Computed values

| compound | case | theory | remark | CBM depth below vacuum [eV] |
|---|---|---|---|---|
| MoSSe | sheet | DFT (LDA) | doubtful | 3.96 |